DFT results

Zr2SO3I4 [P1]
functional: r²SCAN+D3(BJ)
V/N: 27.9 Å^3/atom

antimony sulphoiodide (SbSI) [C2/m], Te at the I position, 1/12 substitution
functional: HSE06+D3(BJ)
calculated maximum gap around the Fermi energy: 1.055 eV
total magnetic moment per cell: 1 μB
largest on-site spin moment: 0.550 μB
measured: undoped SbSI (phase not stated): optical gap = 2.0 eV (approximate, intrinsic absorption edge)

Co2Pt2NiAl5 [Amm2]
functional: r²SCAN
a-axis length: 3.075 Å
lattice constant b: 4.089 Å
length of lattice vector c: 20.43 Å
density ρ: 9.073 g/cm^3
nearest-neighbor distance averaged over all atoms: 2.488 Å
avg. distance from Co to its 8 NNs: 2.514 Å

LaYSi2 [Amm2]
functional: HISS+SOC
V/N: 23.7 Å^3/atom

K2NaNbSe4, slab cut parallel to the (100) plane, ~12 Å thick, indexed on the ordered crystal's axes, outermost Se replaced by Te
functional: HISS+SOC
ionisation energy: 6.25 eV

SrScHfPt2, slab cut parallel to the (100) plane, roughly 9 Å in thickness, outermost Pt sites occupied by Ir
functional: HSE06
remark: doubtful: this k-mesh is coarse for a metal
WF: 3.18 eV

BaYCuSe3 [P21/m]
functional: HISS
conduction-band effective mass: 0.46 m_e

(11-20) Sr2AgO2Br surface [R-3m], t_film = 4.0 Å
functional: r²SCAN
specific surface energy: 0.62 J/m^2